near-interface indium vacancy in the Al2O3/As-terminated In0.5Ga0.5As(001) stack, 8.4 Å from interface 2 on the In0.5Ga0.5As side, lower As-terminated In0.5Ga0.5As (001) abutting Al2O3, 4×As coordination by DFT-HSE06 (remark: one site in one model; the defect moves or rebonds away from this site; not converged with the cell's size; this method missed its lab check) -> ε(+3/+1) − E_VBM, In0.5Ga0.5As 0.09 eV, EC − Et (+3/+1, In0.5Ga0.5As) 0.43 eV, +3/+1 trap level above the valence band edge of amorphous Al2O3 3.68 eV, thermodynamic transition level (+3/+1), energy below the conduction band minimum of amorphous Al2O3 1.76 eV, ε(+1/-2) − E_VBM, In0.5Ga0.5As 0.42 eV, EC − Et (+1/-2, In0.5Ga0.5As) 0.10 eV